optB88-vdW//r2SCAN+rVV10 run on amorphous HfO2 with 6.7 OH per nm², reaction Ge2H6 → GeH2(GeH3)* + H*, 1.19 nm² cell (remark: r2SCAN+rVV10 missed its lab check on barriers; one patch of a glass that a learned potential made; other bonds change too) finished: activation barrier (from the adsorbed state) = 1.48 eV, transition-state energy (relative to the separated reactants) = 0.79 eV
r2SCAN+rVV10 run on (101)-oriented α-cristobalite SiO₂ with surface Si–H species at an areal density of 4.9 nm⁻², reaction Ru(PhEt)(Et-chd) → RuC16H22(H)* (in which its Ru-C bond parts, with what it took from the surface in brackets; Ru(PhEt)(Et-chd) = (1-ethyl-1,4-cyclohexadiene)(ethylbenzene)ruthenium), simulation cell cross-section 1.63 nm² (remark: this method missed its lab check on barriers; a lower path may exist) finished: activation barrier (from the adsorbed state) = 1.58 eV, transition-state energy (relative to the separated reactants) = 0.95 eV
rev-vdW-DF2//r2SCAN+rVV10 run on TiN(100) (clean surface), reaction CHO2* + H2 → HCOOH + H* at a full inhibitor layer of HCOOH (bound by HCOOH → CHO2* + ½ H2; 5.6 per nm²), simulation cell cross-section 1.78 nm² (remark: r2SCAN+rVV10 missed its lab check on layers' densities and losses; a higher saddle may lie on the way) finished: activation barrier (from the adsorbed state) = 1.98 eV, transition-state energy (relative to the separated reactants) = 1.90 eV
r2SCAN+rVV10 run on clean (101̄0) surface of ruthenium, reaction Ru(EtCp)2 → C14H17Ru* + H* (by C-H scission; Ru(EtCp)2 = bis(ethylcyclopentadienyl)ruthenium) at a full inhibitor layer of (dimethylamino)trimethylsilane (bound by SiMe3(NMe2) → SiC5H14N* + ½ H2; 2.2 per nm²), simulation cell cross-section 0.92 nm² (remark: not checked against measurements; its electronic state is in doubt; r2SCAN+rVV10's magnetism here may be an artefact) finished: activation barrier (from the adsorbed state) = 0.81 eV